First-principles data

compound & case & functional & remark & result \\
\hline
Cu_5 supported on β-Si3N4 (10-10) with 4.5 NH2 per nm² and 4.5 NH per nm² & lowest-lying isomer found, unreacted with the support & r²SCAN+rVV10 & this method missed its lab check & per-atom energy with the bulk metal as zero 1.57 eV; per-atom atomisation energy of the adsorbed cluster into gas-phase atoms, leaving the clean slab 2.56 eV; E_3 + E_2 − E_N (adsorbed clusters, N the total number of atoms) 1.41 eV \\
Pd_5 on Si(111) terminated with 1 ML CH3, counted as one CH3 per top Si atom & lowest-lying isomer found, unreacted with the support & rev-vdW-DF2 & the same calculation in r2SCAN+rVV10 missed its lab check; may include a change of the surface itself; rests on an intact structure that is metastable against reacting with the surface & per-atom energy with the bulk metal as zero 1.89 eV; per-atom atomisation energy of the adsorbed cluster into gas-phase atoms, leaving the clean slab 2.14 eV \\
2-atom Co cluster on TiN(111) capped by 1 ML O occupying the N sites of the following layer & lowest-lying isomer found, unreacted with the support & r²SCAN+rVV10 & this method missed its lab check; its magnetic state differs between methods; an idealized termination; the reference is hcp Co, though this method puts fcc lower & per-atom energy with the bulk metal as zero 2.21 eV \\
4-atom Mo cluster on hydroxylated α-Al2O3(0001), with 15.3 bridging OH per nm² & lowest-lying isomer found, unreacted with the support & r²SCAN+rVV10 & this method missed its lab check & per-atom energy with the bulk metal as zero 3.49 eV; per-atom atomisation energy of the adsorbed cluster into gas-phase atoms, leaving the clean slab 2.50 eV; E_2 + E_2 − E_N (adsorbed clusters, N the total number of atoms) 2.04 eV \\
supported Mo_4 cluster on bare m-HfO2(-111) & lowest-lying isomer found, unreacted with the support & r²SCAN+rVV10 & this method missed its lab check & per-atom energy with the bulk metal as zero 2.58 eV; per-atom atomisation energy of the adsorbed cluster into gas-phase atoms, leaving the clean slab 3.40 eV; E_2 + E_2 − E_N (adsorbed clusters, N the total number of atoms) 2.94 eV \\
W_2 supported on α-cristobalite SiO2(101) with Si-CH3 groups at a coverage of 4.9 nm⁻² & lowest-lying isomer found, unreacted with the support & rev-vdW-DF2 & the same calculation in r2SCAN+rVV10 missed its lab check & per-atom energy with the bulk metal as zero 5.82 eV; per-atom atomisation energy of the adsorbed cluster into gas-phase atoms, leaving the clean slab 2.91 eV \\
6-atom cobalt cluster supported on monolayer PtSe2 in the 1T phase & lowest-lying isomer found, unreacted with the support & r²SCAN+rVV10 & this method missed its lab check; a larger cell may hold a lower, longer shape; rests on an intact structure that is metastable against reacting with the surface; the reference is hcp Co, though this method puts fcc lower & per-atom energy with the bulk metal as zero 1.87 eV \\
6-atom Pd nucleus on a W(110) substrate & lowest-lying isomer found, unreacted with the support & r²SCAN+rVV10 & this method missed its lab check; this method wrongly makes the bulk metal magnetic & per-atom energy with the bulk metal as zero -0.73 eV \\
supported W_6 cluster on a single layer of MoSe2 & lowest-lying isomer found, unreacted with the support & r²SCAN+rVV10 & this method missed its lab check & per-atom energy with the bulk metal as zero 3.42 eV; per-atom atomisation energy of the adsorbed cluster into gas-phase atoms, leaving the clean slab 4.94 eV \\
a 3-atom Ir cluster on Pt(111) & lowest form found, unreacted with the surface & r²SCAN+rVV10 & this method missed its lab check; the program warned about an electronic state & per-atom energy with the bulk metal as zero 1.81 eV; per-atom atomisation energy of the adsorbed cluster into gas-phase atoms, leaving the clean slab 5.76 eV \\
adsorbed Co2 cluster on Si0.5Ge0.5(100)-(2×1) with the dangling bond of each surface dimer atom saturated by one H & putative global minimum, including any reaction with the surface & PBEsol & the same calculation in r2SCAN+rVV10 missed its lab check; it reacts with the surface, and a lower structure may well be missing & per-atom energy with the bulk metal as zero 1.10 eV; per-atom atomisation energy of the adsorbed cluster into gas-phase atoms, leaving the clean slab 4.72 eV \\
6-atom Co nucleus on a Cu(100) substrate & lowest-lying isomer found, unreacted with the support & r²SCAN+rVV10 & this method missed its lab check; the reference is hcp Co, though this method puts fcc lower & per-atom energy with the bulk metal as zero 0.96 eV \\